Calculated properties

r2SCAN gives In_Al near the a-Al2O3/a-In3GaZn2O8 interface (z = 4.5 Å into a-Al2O3 (z = 0 at interface 2), bonding neighbors: 5 O) (remark: one site in one model; shallow levels aren't counted) a lowest-formation-energy charge state across the whole amorphous In3GaZn2O8 band gap of 0.00 e.